Simulation summary

We ran PET-OMat-S (machine-learned potential) on YCuSi (P-62m) and found that its elastic stiffness c44 is 80.05 GPa, its Voigt-Reuss-Hill Poisson ratio ν_VRH is 0.265, its longitudinal wave velocity of the polycrystalline aggregate is 5.458 km s⁻¹, its S-wave velocity of the polycrystalline material is 3.088 km s⁻¹ and its θ_D from elastic constants is 389.7 K.
We ran DFT-PBEsol on RbAlIn2I6 (R3) and found that its elastic stiffness c44 is 5.70 GPa.